formula	space group	case	theory	static permittivity, as AMSET was given it	polar phonon's effective energy [meV]
CsSn$_3$As$_3$	Pnma	temperature: 900, bands: hse06, carriers: electrons, doping: 19	phonons at Γ and the response to a field (r2SCAN)	13.1	12
Cu$_2$CdP$_8$	P2$_1$/c	temperature: 300, bands: hse06, carriers: holes, doping: 19	phonons at Γ and the response to a field (r2SCAN+rVV10)	18.1	9
Zn$_2$In$_3$GaO$_8$	R$\bar{3}$m	temperature: 300, bands: hse06, carriers: electrons, doping: 19	phonons at Γ and the response to a field (r2SCAN)	11.3	65
Cu$_2$SiTe$_3$	Cc	temperature: 600, bands: hse06, carriers: electrons, doping: 19	phonons at Γ and the response to a field (r2SCAN)	15.9	27
CdZnTe2	R3m	temperature: 600, bands: hse06, carriers: holes, doping: 19	phonons at Γ and the response to a field (r2SCAN)	10.9	22
MgCd$_2$Sb$_6$	F222	temperature: 600, bands: hse06, carriers: electrons, doping: 19	phonons at Γ and the response to a field (r2SCAN+rVV10)	22.0	11
TaCu$_3$Po$_4$	P$\bar{4}$3m	temperature: 900, bands: hse06, carriers: electrons, doping: 19	phonons at Γ and the response to a field (r2SCAN)	10.5	9
TlCuS	P4/nmm	temperature: 900, bands: hse06, carriers: electrons, doping: 19	phonons at Γ and the response to a field (r2SCAN)	42.1	20